Computed values

DFT-PBE gives Sc3PtO in Pm-3m a cell volume per atom of 16 Å^3/atom.

DFT (r2SCAN) gives KCaFe4As4 in P4/mmm a largest atomic magnetic moment of 2.85 μ_B, a saturation magnetization of 0.00 T, a spin polarization ratio at the Fermi energy (absolute value) of 0.0 % and a min(E_non-FM) − E_FM of -162 meV per magnetic atom.

DFT (r2SCAN) gives LaCeIr4 in F-43m a G of 70 GPa and a Young's modulus (Y) of 187 GPa.

DFT (r2SCAN) gives Hf4NiIr3 in Amm2 (wavelength: 633, thickness: 10) a chroma C* of 5, a solar absorptance α_s (flat surface) of 45 %, a daylight transmission through a film of thickness 10 nm of 22 % and a width of the spectral range with hyperbolic behavior of 0.08 eV.

PBEsol+DMFT at 600 K predicts that potassium chromium disulfide in R-3m (double counting: following, kelvin: 600) has a relative DMFT spectral weight of the magnetic ions at the poorer gap edge (taken as 0 for no gap or a gap set by a wide band) of 60 % and a DMFT average long-lived local moment per Cr atom of 3.1 μ_B.

DFT (r2SCAN) gives CsTaCl6 in P312 a magnetization M of 0.0 μ_B/atom.

r²SCAN+rVV10 gives HgCdAsBr2 in P21/c a cell volume per atom of 28 Å^3/atom.

hybrid DFT (HSE06) gives CsKI2Cl2 in I4mm a calculated E_gap of 2.9 eV.

DFT (r2SCAN) gives layered antiperovskite Li7O2Br3 a heat of formation of -1.8 eV per atom.

DFT (r2SCAN) predicts that YPt5 in P63mc has a heat of formation of -0.7 eV per atom.

r²SCAN+rVV10 gives BeHF in P21/c a ρ of 1.67 g/cc, an energy relative to the most stable decomposition products of 69 meV per atom and an E_coh per atom of 4.10 eV per atom.

DFT (r2SCAN) gives KGaGeS4 in Ama2 a heat of formation of -0.9 eV per atom.